| Compound | System | Theory | Remark | Lower end of the Ir–Ir bond-length range [Å] | Maximum bond distance r_max(Ir–Ir) [Å] | Ir–Cl(ads) bond length [Å] |
|---|---|---|---|---|---|---|
| Ir(111) surface with a 1/4 ML (2×2) oxygen overlayer in fcc hollow sites | surface Ir atom (bonded to 9 Ir, and to Cl of the adsorbate; 1.2 Å below the adsorbate-free surface's top heavy atom; one of 3 alike) beside reacted WCl6 (split into Cl5W (on Ir and O) and Cl (on Ir)), at a coverage of 0.98/nm² | r2SCAN+rVV10 | other products may be lower | 2.69 | 2.76 | 2.30 |